Simulation summary

Crystal  Space group  Method  Volume per atom [Å³ per atom]
LaYSc2O6  P4/mmm  PET-OMat-S (machine-learned potential)  13